compound & space group & case & method & remark & result \\
\hline
NbW2Mo & Pmmm & - & WC & - & near-Fermi-level density of states (DOS, window half-width ≈ 0.4 eV) 0.461 states/eV per atom \\
Au$_5$Sb & R32 & Cd incorporated on the Sb sublattice ($\mathrm{Cd_{Sb}}$), 1 of 4 replaced & rev-vdW-DF2 & - & near-Fermi-level density of states (DOS, window half-width ≈ 0.4 eV) 0.296 states/eV per atom \\
rutile VO$_2$ & - & - & DFT-LDA & - & near-Fermi-level density of states (DOS, window half-width ≈ 0.4 eV) 0.721 states/eV per atom \\
CaBe2Ge2 & Cmme & Ni substituting for Be (4-fold site), 1 in 12 & GGA-PBE & - & near-Fermi-level density of states (DOS, window half-width ≈ 0.4 eV) 0.234 states/eV per atom \\
Ti$_2$RuCN$_2$ & Imm2 & - & r²SCAN+SOC & - & near-Fermi-level density of states (DOS, window half-width ≈ 0.4 eV) 0.179 states/eV per atom \\
Hf$_3$Si$_3$P$_8$ & Imm2 & neutral P interstitial ($\mathrm{P_{i}}$), 28 atoms per supercell & GGA-PBEsol & - & near-Fermi-level density of states (DOS, window half-width ≈ 0.4 eV) 0.363 states/eV per atom \\
ordered Ge$_{1.5}$Si$_{1.5}$C & P3m1 & - & DFT-LDA & - & near-Fermi-level density of states (DOS, window half-width ≈ 0.4 eV) 0.143 states/eV per atom \\
Ta$_2$W$_3$Ge$_2$Si$_8$ & Fmm2 & Bi incorporated on the Ge sublattice ($\mathrm{Bi_{Ge}}$), with 16.7% bismuth & GGA-PBEsol & - & near-Fermi-level density of states (DOS, window half-width ≈ 0.4 eV) 0.259 states/eV per atom \\
In$_2$GaAs$_2$Sb & P3m1 & Si incorporated on the As sublattice ($\mathrm{Si_{As}}$) (next to 4 In), 1 of 8 replaced & GGA-PBE & - & near-Fermi-level density of states (DOS, window half-width ≈ 0.4 eV) 0.151 states/eV per atom \\
ZrCl$_3$ & P6$_3$/mcm & +1.6% biaxial strain in the (0001) plane & rev-vdW-DF2 & doubtful: the k-points may have missed a band edge, or a crossing of bands & near-Fermi-level density of states (DOS, window half-width ≈ 0.4 eV) 0.506 states/eV per atom \\
Li$_3$In & Fm-3m & Cd incorporated on the Li sublattice ($\mathrm{Cd_{Li}}$) (next to 8 Li), 1 of 24 replaced & GGA-PBEsol & - & near-Fermi-level density of states (DOS, window half-width ≈ 0.4 eV) 0.377 states/eV per atom \\
WC-type NbN & P-6m2 & neutral N vacancy, 36-atom cell & r²SCAN & - & near-Fermi-level density of states (DOS, window half-width ≈ 0.4 eV) 0.182 states/eV per atom \\
Sn$_3$Si$_4$ & R3m & - & vdW-DF-cx & doubtful & near-Fermi-level density of states (DOS, window half-width ≈ 0.4 eV) 0.173 states/eV per atom \\
YC$_6$ & P6$_3$/mmc & - & vdW-DF & - & near-Fermi-level density of states (DOS, window half-width ≈ 0.4 eV) 0.220 states/eV per atom \\
Ge & I4$_1$/amd & neutral O interstitial ($\mathrm{O_{i}}$), biaxially strained by +0.5% in the (001) plane, cell of 32 atoms & DFT-LDA & - & near-Fermi-level density of states (DOS, window half-width ≈ 0.4 eV) 0.027 states/eV per atom \\
W6Mo & C2/m & neutral W vacancy (next to 1 Mo and 7 W), 28-atom cell & r²SCAN & - & near-Fermi-level density of states (DOS, window half-width ≈ 0.4 eV) 0.456 states/eV per atom \\
SnSi3Ge4 & P3m1 & - & GGA-PBEsol & - & near-Fermi-level density of states (DOS, window half-width ≈ 0.4 eV) 0.101 states/eV per atom \\
ordered Ta$_{0.5}$Nb$_{0.5}$C & R-3m & - & PW91 & - & near-Fermi-level density of states (DOS, window half-width ≈ 0.4 eV) 0.334 states/eV per atom \\
AuAg$_9$In$_2$ & P4/mmm & - & r²SCAN+rVV10 & doubtful & near-Fermi-level density of states (DOS, window half-width ≈ 0.4 eV) 0.245 states/eV per atom \\
Si$_4$GeC$_3$ & P3m1 & - & AM05 & - & near-Fermi-level density of states (DOS, window half-width ≈ 0.4 eV) 0.220 states/eV per atom \\
Cd$_3$SSe$_2$ & P-3m1 & Al incorporated on the Cd sublattice ($\mathrm{Al_{Cd}}$) (next to 6 Se), 1 of 12 replaced & GGA-PBEsol & - & near-Fermi-level density of states (DOS, window half-width ≈ 0.4 eV) 0.084 states/eV per atom \\
AuGaAl & I-4m2 & neutral Ga-on-Au antisite ($\mathrm{Ga_{Au}}$), biaxially strained by +4.5% in the (001) plane, cell of 24 atoms & GGA-PBEsol & - & near-Fermi-level density of states (DOS, window half-width ≈ 0.4 eV) 0.296 states/eV per atom \\
Hf$_2$Au & I4/mmm & vanadium incorporated on the Hf sublattice, (001)-oriented, in-plane biaxial strain of -0.75%, 1 of 18 sites doped & GGA-PBE & - & near-Fermi-level density of states (DOS, window half-width ≈ 0.4 eV) 0.548 states/eV per atom \\
GaAlNAs & P3m1 & - & DFT-LDA & - & near-Fermi-level density of states (DOS, window half-width ≈ 0.4 eV) 0.153 states/eV per atom \\
Cd$_2$AuAg & Fm-3m & - & DFT-LDA & - & near-Fermi-level density of states (DOS, window half-width ≈ 0.4 eV) 0.239 states/eV per atom \\
B1 VC & - & Ta incorporated on the vanadium sublattice ($\mathrm{Ta_{V}}$), 1 of 16 replaced & GGA-PBEsol & - & near-Fermi-level density of states (DOS, window half-width ≈ 0.4 eV) 0.538 states/eV per atom \\
Ge7C & P3m1 & Bi substituting for Ge (site 2 of 7), 14.3% Bi & GGA-PBE & - & near-Fermi-level density of states (DOS, window half-width ≈ 0.4 eV) 0.335 states/eV per atom \\
hcp Au & - & (10-10) surface plane, d$_{slab}$ = 20.2 Å & r²SCAN & - & near-Fermi-level density of states (DOS, window half-width ≈ 0.4 eV) 0.298 states/eV per atom \\
CoNiO2 & R-3m & F substituting for O, 25% F & GGA-PBEsol & not the ground state; doubtful: the run may have ended in a false, metastable or unconverged electronic or spin state & near-Fermi-level density of states (DOS, window half-width ≈ 0.4 eV) 1.214 states/eV per atom; electron spin polarization in an energy window around E$_F$ -51.90 %; net magnetic moment of the simulation cell (spin only) 7.191 μB; maximum site-projected spin moment 2.251 μB \\
FeNiTlS2 & I-4m2 & - & DFT-LDA & not the ground state & near-Fermi-level density of states (DOS, window half-width ≈ 0.4 eV) 0.688 states/eV per atom; electron spin polarization in an energy window around E$_F$ 21.74 %; maximum site-projected spin moment 1.624 μB \\
Pt$_3$SSe$_5$ & P3m1 & Cl incorporated on the Se sublattice ($\mathrm{Cl_{Se}}$) (site 4 of 5), with 20% chlorine & vdW-DF-cx & - & near-Fermi-level density of states (DOS, window half-width ≈ 0.4 eV) 0.438 states/eV per atom \\
rocksalt ZrN & - & Ti incorporated on the Zr sublattice ($\mathrm{Ti_{Zr}}$), 1 of 16 replaced & DFT-LDA & - & near-Fermi-level density of states (DOS, window half-width ≈ 0.4 eV) 0.333 states/eV per atom \\